Calculated properties

Q: What does r2SCAN+rVV10 give for a TlInS₂(0001) [P6₃/mmc]/GaAs(111)B [F4̄3m] junction?
A: The W_sep is 0.612 J m-2, the d_min (film–substrate) is 2.35 Å and the interfacial dipole shift is -1.07 eV.

Q: What does r2SCAN+rVV10 give for a BaO₂H₂(101̄) [P2₁/c]/CaMg₂Sb₂(0001) [P3̄m1] junction?
A: The W_sep is 1.05 J m-2, the d_min (film–substrate) is 1.99 Å and the interfacial dipole shift is -2.30 eV.